1. Nb12AlSn3 (space group Pmmm): r2SCAN formation energy -0.2 eV/atom
2. TbAsO4 (space group I41/amd): r2SCAN shear modulus 59.3 GPa, Young's modulus 156 GPa, Poisson ratio 0.32, density 6.23 g/cm³, hydrostatic bulk modulus 141 GPa, universal anisotropy index 2.4